DFT results

Formula & Space group & System & Method & Remark & Distance between La and its nearest neighbor As in the +1 charge state [Å] & La displacement from the ideal lattice site, charge state +1 [Å] \\
\hline
Ga7AlAs8 & F-43m & La on Ga's site, an ordered alloy, on the 4a site with 4 As neighbours at a mean 2.46 Å & DD-RSH-CAM & this charge state isn't settled & 2.79 & 1.04 \\